Computed values

compound & symmetry & functional & result \\
\hline
SrRh$_{2}$Ge$_{2}$ (strontium rhodium germanide) & P4/nmm & DFT-r2SCAN & mass density 7.78 g cm⁻³; energy above the lowest-energy combination of other phases 88 meV atom⁻¹; cohesive energy 4.85 eV atom⁻¹; DOS at E$_{F}$ 0.45 per eV per atom \\
GdPd2Si2 & I4/mmm & DFT-r2SCAN & mass density 8.24 g cm⁻³; energy above the lowest-energy combination of other phases -89 meV atom⁻¹; cohesive energy 5.27 eV atom⁻¹; DOS at E$_{F}$ 0.43 per eV per atom \\
TmPdPtSn & F-43m & DFT-PBE & mass density 12.72 g cm⁻³; energy above the lowest-energy combination of other phases 30 meV atom⁻¹; DOS at E$_{F}$ 0.44 per eV per atom \\
CsVF$_{3}$ (cesium vanadium fluoride) & P6$_{3}$/mmc & DFT-r2SCAN & mass density 4.42 g cm⁻³; energy above the lowest-energy combination of other phases 7 meV atom⁻¹; cohesive energy 4.65 eV atom⁻¹ \\